DFT results

formula, space group, method, electrical resistivity at 300 K [uOhm cm]
HfTiGaC, P-3m1, DFT (PBEsol), 17
La3YS4, "Cmmm, #65", DFT (PBEsol), 17